First-principles data

According to r2SCAN meta-GGA, the (10-1) surface of Ti5NbC6 in C2/m has a surface formation energy of 1.68 J m⁻².

According to r2SCAN, from the Fermi surface, Nb₃BaS₆ in P6̄2m has a mean intraband plasma frequency of 1.95 eV.

According to r2SCAN meta-GGA, a (105)-oriented surface of AlSi₂ in I4₁/amd has a work function φ of 4.35 eV.

According to the Boltzmann equation for a metal (r2SCAN, scaled by Ziman's formula, with PBEsol's spin-orbit correction), Ta₂BC in Cmcm (spin-orbit: if heavy) has a phonon contribution to the resistivity at 77 K from Ziman's formula with the r2SCAN functional and any spin-orbit coupling (SOC) correction of 5.68 μΩ-cm.